Computed values

When Mg₅PbSeTe₅ [P3m1] is calculated with PBE, the length of lattice vector a is 4.571 angstrom, the c lattice constant is 23.23 angstrom, the D_calc is 4.131 g cm⁻³ and the mean NN distance is 2.786 angstrom.